Simulation summary

compound	space group	system	functional	result
AlYO₂S	P4mm, no. 99	-3.6% (001) biaxial strain	PBE0	calculated energy gap 5.32 eV
GaGeP	P3m1, no. 156	-	OFR2	median photon energy of the optical transitions 3.935 eV
In₄Ga₃As₄Sb₃	R3m, no. 160	at 8 GPa	PBEsol	mean atomic volume 25.3 Å3/atom
SnLa₂Br₂	R3̄m, no. 166	-	optPBE-vdW	electron effective mass m* 0.39 m_e